DFT results

CaCu$_{2}$Ga (R$\bar{3}$m, #166) was studied in OFR2, where its mean density of states in a window of roughly ±0.2 eV centred on E$_{F}$ equals 0.409 states/eV per atom and its average electron speed at the Fermi level equals 7.398 10⁵ m/s.

Within HSE06, RhNiAg2Al4 (Imm2) is found to have a mean density of states in a window of roughly ±0.4 eV centred on E$_{F}$ of 0.243 states/eV per atom.

Co2FeAl (Fm-3m) (+2.4% biaxial strain in the (110) plane) was studied in PET-OMat-S (machine-learned potential), where its E$_{strained}$ − E$_{unstrained}$ equals 15.34 meV atom⁻¹ and its mean in-plane stress σ$_{∥}$ (positive = tensile) equals 8.436 GPa.

Within PBEsol, HFeOSe (Pm, #6) (under biaxial strain of -1% in the (010) plane) is found to have a cell volume per atom of 12.5 Å3/atom.

Within SevenNet-0 (machine-learned potential), Co$_{3}$AgCu$_{2}$Au$_{2}$ (R3m, #160) is found to have an enthalpy of formation of 0.26 eV/atom.

ordered PbSe$_{0.6}$Te$_{0.4}$ (R$\bar{3}$m, #166) was studied in r2SCAN, where its density equals 8.048 g/cm3, its ⟨d$_{NN}$⟩ equals 3.132 Å, its unit cell dimension a equals 4.469 Å, its c-axis length equals 54.68 Å and its mean distance between the lead site and the 6 closest atoms equals 3.161 Å.

Within MS2, CsPbI3 (Cmcm) is found to have a strong-absorption onset (α = 10 μm⁻¹) of 2.729 eV, a R(589 nm) of 18.55 %, an optical constant n at 589 nm of 2.513, a k (589 nm) of 0.000, an optical constant n at 193 nm of 1.869 and a k (193 nm) of 0.680. When CsPbI3 (phase not stated) is measured, the refractive index is 2.46 (at 435 nm).

Cd3Zn3SeTe5 (P2/m) was studied in LDA, where its calculated E$_{g}$ equals 0.00 eV.

Within SevenNet-l3i5 (machine-learned potential), Nb$_{2}$C (P$\bar{3}$m1, #164) (remark: without LO-TO splitting) is found to have an ω$_{max}$(Γ) of 615 cm^-1.

Within PBEsol, Sr2PdAg (P21/m) is found to have an enthalpy of formation of -0.42 eV/atom.

Cd2Hg2STe3 (P3m1) (+0.5% biaxial strain in the (0001) plane) was studied in r2SCAN+D4+SOC, where its E$_{strained}$ − E$_{unstrained}$ equals 0.380 meV atom⁻¹ and its mean in-plane stress σ$_{∥}$ (positive = tensile) equals 0.373 GPa.

Within vdW-DF2, NaAlSiS$_{4}$ (I$\bar{4}$, #82) is found to have a cell volume per atom of 24.6 Å3/atom.